Computed values

rev-vdW-DF2//r2SCAN+rVV10 gives the reaction O-InMe2* + H → O-InMe(CH2)* + H2 (hydrogen abstraction by a radical; following O-H* + InMe3 → O-InMe2* + CH4; the grafted In is bonded to one O and one OH of the surface) on α-cristobalite SiO2(101) with 4.9 single silanols per nm² (1.63 nm² cell) (remark: not checked against measurements) an activation barrier (from the adsorbed state) of 0.18 eV, a transition-state energy (relative to the separated reactants) of 0.17 eV, a reverse barrier (from the adsorbed products) of 0.34 eV and an overall barrier (largest rise from any state to a later one, desorption included) of 0.18 eV.